How well do first-principles methods describe LuNiAl (P-62m)?

### Band gap
| source | value | notes |
|---|---|---|
| r2SCAN | 0.00 eV | calculated |
| measured | 0 eV | a metal, no gap |

### Debye temperature
| source | value | notes |
|---|---|---|
| r2SCAN | 274 K | calculated |
| measured | 247 K | calorimetric, heat capacity |